Simulation summary

crystal, symmetry, case, method, remark, result
BaLa2S4, Pnma, at 600 K, r²SCAN+rVV10, -, "lattice thermal conductivity along the a axis 0.85 W/(m·K); κ_L,b 1.5 W/(m·K); LTC along the c-axis 0.90 W/(m·K)"
LiNbO3-type ZnTiO3, -, calculated at 300 K, r²SCAN, -, ω at 50% κ_ph accumulation 70 cm⁻¹; ω at 90% κ_ph accumulation 269 cm⁻¹
InTeSe3, #11, -, r²SCAN + SOC, "The undoped crystal's own electrons and holes change the coefficient by 10 μV/K or more up to 10²¹ per cm³ at 300 K, up to 10²¹ at 600 K and up to 10²¹ at 900 K, and the second set's often at heavier doping and lower temperature too. Those values hang on the overlap, and on giving electrons and holes the same relaxation time. r2SCAN can close a real gap. HSE06 gives these bands no gap", "σ/τ (undoped, best-conducting axis, 300 K) 73 ×10¹⁸ per Ω m s; σ/τ (undoped, best-conducting axis, 600 K) 74 ×10¹⁸ per Ω m s; σ/τ (undoped, best-conducting axis, 900 K) 76 ×10¹⁸ per Ω m s; second-highest principal conductivity over scattering time at 300 K without doping 15 ×10¹⁸ per Ω m s; second-highest principal conductivity over scattering time at 600 K without doping 16 ×10¹⁸ per Ω m s; second-highest principal conductivity over scattering time at 900 K without doping 16 ×10¹⁸ per Ω m s"
KNa2BN2, #139, CB electrons, r²SCAN + SOC, -, thermopower S with 1e+18 carriers/cm³ at 900 K -534 uV/K; thermopower S with 1e+19 carriers/cm³ at 900 K -337 uV/K; thermopower S with 1e+20 carriers/cm³ at 900 K -155 uV/K
Ca2MnGeO6, #14, -, r²SCAN+U, -, mean vibrational wavenumber of the Ca sublattice 226 cm⁻¹; mean vibrational wavenumber of the Mn sublattice 335 cm⁻¹; mean vibrational wavenumber of the Ge sublattice 268 cm⁻¹; mean vibrational wavenumber of the O sublattice 434 cm⁻¹
CaPtF6, #163, -, r²SCAN, -, avg. on-site spring constant k of Ca 136 N/m; avg. on-site spring constant k of Pt 870 N/m; avg. on-site spring constant k of F 156 N/m
massicot (PbO), -, -, r²SCAN+rVV10, -, Kurtz–Perry effective second-harmonic generation coefficient d_KP 0.00 pm/V; d_max for E(2ω) ∥ E(ω) 0.00 pm/V
BaSn2O3, #74, -, HSE06 + SOC, -, undoped conductivity σ divided by scattering time τ at 600 K 3.2e-05 ×10¹⁸ per Ω m s; undoped conductivity σ divided by scattering time τ at 900 K 0.0036 ×10¹⁸ per Ω m s
Sr3Cr2O6, I4/mmm, at 300 K, r²SCAN+U, -, lattice thermal conductivity 5.3 W/(m·K); lattice thermal conductivity κ_pure of isotopically pure material 5.3 W/(m·K); lattice thermal conductivity at a grain size of 100 nm 4.0 W/(m·K); phononic thermal diffusivity 2.1 mm²/s; isochoric heat capacity per unit volume 2.49 MJ/(m³ K); anharmonic phonon linewidth as a percentage of phonon frequency (weighted by heat capacity) 2.2
MgP, #136, calculated at 300 K, r²SCAN, -, phonon frequency at 50% of cumulative κ_lat (grain size 100 nm) 100 cm⁻¹; phonon frequency at 90% of cumulative κ_lat (grain size 100 nm) 241 cm⁻¹
K5Li2EuF10, #62, calculated at 300 K, r²SCAN, -, force from third-order IFCs as % of that from second-order IFCs at classical thermal displacements 24; 4ph percentage of the scattering rate of heat-carrying modes 11; tunnelling contribution as a percentage of thermal conductivity 48
MnAlIrO6, #163, calculated at 600 K, r²SCAN+U, -, force from third-order IFCs as % of that from second-order IFCs at classical thermal displacements 19; 4ph percentage of the scattering rate of heat-carrying modes 5; tunnelling contribution as a percentage of thermal conductivity 13
K2AuBi, #63, CB electrons, r²SCAN + SOC, "The undoped crystal's own electrons and holes change the coefficient by 10 μV/K or more up to 10¹⁸ per cm³ at 900 K, and the second set's often at heavier doping and lower temperature too. Those values hang on the gap, and on giving electrons and holes the same relaxation time. r2SCAN usually makes a gap too narrow. HSE06 gives these bands a gap of 1.28 eV", thermopower S with 1e+18 carriers/cm³ at 600 K -519 uV/K; thermopower S with 1e+19 carriers/cm³ at 600 K -324 uV/K; thermopower S with 1e+20 carriers/cm³ at 600 K -158 uV/K; thermopower S with 1e+21 carriers/cm³ at 600 K -81 uV/K
BaCu2CoSe4, #40, calculated at 300 K, r²SCAN, -, Λ_median of heat-carrying phonons 26 nm; median phonon group velocity (heat-carrying modes) 1.5 km s⁻¹; median phonon lifetime (heat-carrying modes) 14 ps
SrMgF4, Cmc21, electrons, r²SCAN + SOC, -, thermopower S with 1e+18 carriers/cm³ at 300 K -421 uV/K; thermopower S with 1e+19 carriers/cm³ at 300 K -229 uV/K; thermopower S with 1e+20 carriers/cm³ at 300 K -77 uV/K
Sr3CuPtO6, #15, -, r²SCAN and HSE06, -, highest infrared-active longitudinal optical mode frequency 632 cm⁻¹